Simulation summary

## Gd3ScO (space group Pm-3m)
HISS results
remark: not the ground state
volume: 24.7 Å³/atom

## SnMo3S2Se6 (space group P3m1)
HSE06+D3(BJ) results
volume: 19.3 Å³/atom

## Sn3Si7 (space group I-4m2), -1.5% uniaxial strain along [110]
GFN1-xTB (tight binding) results
volume: 24.8 Å³/atom

## NaLaOSe (space group P4/nmm, no. 129)
LDA results
volume: 20.0 Å³/atom

## YGaO2Te (space group P4mm)
SevenNet-0 (machine-learned potential) results
volume: 19.5 Å³/atom

## AlAu$_{2}$Cd (space group P4/mmm, no. 123)
r2SCAN results
volume: 17.7 Å³/atom

## V2Pt3Zn (space group P4/mmm), +1.5% uniaxial strain along [001]
SevenNet-l3i5 (machine-learned potential) results
volume: 14.5 Å³/atom

## GaSc$_{3}$O (space group Pm-3m, no. 221)
r2SCAN+rVV10 results
volume: 16.2 Å³/atom

## GaZnCo$_{6}$Ge$_{4}$ (space group P6/mmm, no. 191)
r2SCAN results
remark: doubtful
volume: 13.6 Å³/atom

## SnCl$_{3}$Br (space group Pmn2$_{1}$, no. 31)
MACE-MPA-0+D3(BJ) (machine-learned potential) results
volume: 35.1 Å³/atom

## AlIn$_{2}$Sb$_{3}$ (space group Cm, no. 8)
r2SCAN results
volume: 33.2 Å³/atom

## In3BiPt (space group Cm)
HSE06 results
volume: 26.7 Å³/atom